Simulation summary

1. Ga5P2As3 [Imm2]: DFT-PBEsol hole mass (harmonic mean over directions) 0.136 m_e